SOGGA gives the Pd-Ni-In-Sn compound PdNiInSn (P4mm, no. 99) (-2.4% uniaxial deformation along [001]) a DOS within ~0.2 eV of E_F of 0.367 states/eV per atom, an average v_F of 6.649 10⁵ m/s, a strain energy of 5.547 meV atom⁻¹ and a stress along the uniaxial loading direction (positive for tension) of -4.276 GPa.
DFT (r2SCAN) gives tantalum tungsten molybdenum nitride (Ta₂WMoN₄) (P3m1, no. 156) (at 8 gigapascals) a DOS within ~0.2 eV of E_F of 0.284 states/eV per atom.
MACE-MPA-0 (machine-learned potential) gives In₄GaAs₃Bi₂ (Imm2, no. 44) a formation energy from the elements of 0.01 eV/atom.
hybrid DFT (HSE06) predicts that hafnium cobalt carbide (Hf₂Co₆C) (Fm-3m, no. 225) (FM) has a DOS within ~0.2 eV of E_F of 0.204 states/eV per atom, a degree of spin polarisation around E_F of 59.84 % and a maximum site-projected spin moment of 0.600 μ_B.